First-principles data

Within AFQMC, ZnAl<sub>2</sub>SnN<sub>4</sub> [Pm, No. 6] is found to have a cohesive energy per atom of 4.724 eV/atom. Within AFQMC, calcium difluoride [P4<sub>2</sub>/mnm, No. 136] is found to have a cohesive energy per atom of 5.330 eV/atom. Measurements on CaF2 (Fm-3m) find a cohesive energy of 1548 kJ/mol, or 5.348 eV per atom (298 K, enthalpy of atomization at 25 C). CH<sub>3</sub>Cl [Cmc2<sub>1</sub>, No. 36] was studied in AFQMC, where its cohesive energy per atom equals 3.501 eV/atom. Within AFQMC, C<sub>2</sub>H<sub>6</sub>Hg [P2<sub>1</sub>/c, No. 14] is found to have a cohesive energy per atom of 3.330 eV/atom. carbon dioxide [R-3m, No. 166] was studied in AFQMC, where its cohesive energy per atom equals 5.683 eV/atom. carbon bisulfide [P4<sub>2</sub>/mnm, No. 136] was studied in AFQMC, where its cohesive energy per atom equals 4.168 eV/atom.